Calculated properties

Within DFT (PBEsol), RhIr3GaGe3 [Pm] is found to have a density of 13.04 g/cm3 and a density of states at the Fermi level of 0.51 per eV per atom. In experiments on PbO (P4/nmm), the density is 9.3 g/cm³ (litharge (tetragonal)). Within vdW-DF-cx, α-lead(II) oxide [P4/nmm] is found to have a density of 9.34 g/cm3 and an energy relative to the most stable decomposition products of -188 meV atom⁻¹. Within r2SCAN meta-GGA, GaBF4 [Pnma] is found to have a density of 3.12 g/cm3, an energy relative to the most stable decomposition products of 14 meV atom⁻¹ and a cohesive energy of the solid of 4.68 eV/atom. Be2TeSe [P4_12_12] was studied in r2SCAN+rVV10, where its density equals 4.54 g/cm3, its energy relative to the most stable decomposition products equals 96 meV atom⁻¹ and its cohesive energy of the solid equals 3.85 eV/atom. In experiments on ZrSiSe (P4/nmm), the density is 5.98 g/cm³ (tetragonal, X-ray density). Within r2SCAN meta-GGA, ZrSiSe [P4/nmm] is found to have a density of 5.86 g/cm3, an energy relative to the most stable decomposition products of -87 meV atom⁻¹, a cohesive energy of the solid of 5.50 eV/atom and a density of states at the Fermi level of 0.09 per eV per atom. RhPt2As4P2 [Pbca] was studied in r2SCAN meta-GGA, where its density equals 9.20 g/cm3, its energy relative to the most stable decomposition products equals 84 meV atom⁻¹, its cohesive energy of the solid equals 4.45 eV/atom and its density of states at the Fermi level equals 0.40 per eV per atom. Ti3Sn9O16 [C222] was studied in r2SCAN+U, where its density equals 5.52 g/cm3 and its energy relative to the most stable decomposition products equals 34 meV atom⁻¹. Within r2SCAN meta-GGA, LaPaB4C2 [R-3m] is found to have a density of 7.50 g/cm3, an energy relative to the most stable decomposition products of 45 meV atom⁻¹, a cohesive energy of the solid of 6.87 eV/atom and a density of states at the Fermi level of 0.22 per eV per atom. B14As3P11 [P-4m2] was studied in r2SCAN+rVV10, where its density equals 3.53 g/cm3, its energy relative to the most stable decomposition products equals 15 meV atom⁻¹ and its cohesive energy of the solid equals 5.27 eV/atom. In the lab, La2SnO2S3 (orthorhombic) shows a density of 5.37 g/cm³ (single crystal, calculated from lattice parameters). Within r2SCAN+rVV10, La2SnO2S3 [Pnma] is found to have a density of 5.33 g/cm3, an energy relative to the most stable decomposition products of -32 meV atom⁻¹ and a cohesive energy of the solid of 5.77 eV/atom. Tb6ThSe8 [Cmcm] was studied in r2SCAN meta-GGA, where its density equals 8.03 g/cm3, its energy relative to the most stable decomposition products equals 50 meV atom⁻¹ and its density of states at the Fermi level equals 0.52 per eV per atom. Within r2SCAN meta-GGA, Na3Lu4YAg2O10 [P-3m1] is found to have a density of 7.17 g/cm3, an energy relative to the most stable decomposition products of 14 meV atom⁻¹ and a cohesive energy of the solid of 5.73 eV/atom. RaSrSi2N4 [P2_1/c] was studied in r2SCAN+rVV10, where its density equals 5.97 g/cm3, its energy relative to the most stable decomposition products equals 15 meV atom⁻¹ and its cohesive energy of the solid equals 5.44 eV/atom. Within rev-vdW-DF2, Li2CuGe [P6_3/mmc] is found to have a density of 4.04 g/cm3, an energy relative to the most stable decomposition products of 67 meV atom⁻¹ and a density of states at the Fermi level of 0.52 per eV per atom. Within r2SCAN+rVV10, Fe2AlN3 [P3m1] is found to have a density of 4.64 g/cm3, an energy relative to the most stable decomposition products of 46 meV atom⁻¹ and a cohesive energy of the solid of 5.30 eV/atom. Within r2SCAN meta-GGA, Ca2Au14In5 [R3] is found to have a density of 13.27 g/cm3, an energy relative to the most stable decomposition products of 67 meV atom⁻¹, a cohesive energy of the solid of 3.37 eV/atom and a density of states at the Fermi level of 0.32 per eV per atom. Al16O23 [P1] was studied in r2SCAN+rVV10, where its density equals 3.82 g/cm3, its energy relative to the most stable decomposition products equals 88 meV atom⁻¹ and its cohesive energy of the solid equals 6.44 eV/atom. Cu2TaPdTe4 [P-42m] was studied in r2SCAN meta-GGA, where its density equals 7.08 g/cm3, its energy relative to the most stable decomposition products equals 54 meV atom⁻¹, its cohesive energy of the solid equals 3.92 eV/atom and its density of states at the Fermi level equals 0.92 per eV per atom. Within r2SCAN meta-GGA, Ac2Pd2O7 [Fd-3m] is found to have a density of 8.38 g/cm3, an energy relative to the most stable decomposition products of 82 meV atom⁻¹ and a cohesive energy of the solid of 5.11 eV/atom. RaSi5PN9 [Cm] was studied in r2SCAN meta-GGA, where its density equals 4.58 g/cm3, its energy relative to the most stable decomposition products equals 22 meV atom⁻¹ and its cohesive energy of the solid equals 5.68 eV/atom. Within r2SCAN meta-GGA, BaBeGeO4 [P31c] is found to have a density of 4.85 g/cm3, an energy relative to the most stable decomposition products of 0 meV atom⁻¹ and a cohesive energy of the solid of 5.62 eV/atom. dititanium carbide [P6_3mc] (non-spin-polarized) was studied in r2SCAN meta-GGA, where its density equals 4.51 g/cm3, its cohesive energy of the solid equals 6.37 eV/atom and its density of states at the Fermi level equals 0.876 per eV per atom. In the lab, ZrO2 (P21/c) shows a density of 5.7 g/cm³ (monoclinic, given as specific gravity) and a cohesive energy of 7.59 eV per atom (atomization enthalpy at 298 K, from measured heats, thermochemical cycle). monoclinic ZrO2 [P21/c] was studied in r2SCAN meta-GGA, where its density equals 5.78 g/cm3, its energy relative to the most stable decomposition products equals -365 meV atom⁻¹ and its cohesive energy of the solid equals 7.52 eV/atom. Within r2SCAN+rVV10, CdZnS2 [Pna2_1] is found to have a density of 4.57 g/cm3, an energy relative to the most stable decomposition products of 4 meV atom⁻¹ and a cohesive energy of the solid of 3.15 eV/atom. Yb3Ga2Si3O12 [Ia-3d] was studied in r2SCAN meta-GGA, where its density equals 7.08 g/cm3, its energy relative to the most stable decomposition products equals 68 meV atom⁻¹, its cohesive energy of the solid equals 5.91 eV/atom and its density of states at the Fermi level equals 0.29 per eV per atom. RbIr4Al3Sn [P4/nmm] was studied in r2SCAN+rVV10, where its density equals 10.54 g/cm3, its cohesive energy of the solid equals 5.82 eV/atom and its density of states at the Fermi level equals 0.268 per eV per atom. Measurements on Ti2InN (hexagonal, P63/mmc) find a density of 6.54 g/cm³ (X-ray density). Ti2InN [P-3m1] was studied in r2SCAN meta-GGA, where its density equals 6.35 g/cm3, its cohesive energy of the solid equals 5.19 eV/atom and its density of states at the Fermi level equals 0.691 per eV per atom. TbMoSi [P4/nmm] was studied in r2SCAN meta-GGA, where its density equals 8.03 g/cm3, its energy relative to the most stable decomposition products equals 34 meV atom⁻¹ and its density of states at the Fermi level equals 0.51 per eV per atom. Within r2SCAN meta-GGA, WC-type rhenium mononitride is found to have a density of 16.71 g/cm3, a cohesive energy of the solid of 5.56 eV/atom and a density of states at the Fermi level of 0.703 per eV per atom. Zn4CrON4 [I-4] was studied in r2SCAN+rVV10, where its density equals 5.70 g/cm3, its energy relative to the most stable decomposition products equals 6 meV atom⁻¹ and its cohesive energy of the solid equals 3.83 eV/atom. Within r2SCAN+rVV10, MgWN2 [P6_3/mmc] is found to have a density of 10.19 g/cm3, an energy relative to the most stable decomposition products of -225 meV atom⁻¹ and a cohesive energy of the solid of 6.09 eV/atom. Within HSE06 hybrid DFT, Ti16Ge8O47Se [P1] (non-spin-polarized) is found to have a density of 2.57 g/cm3.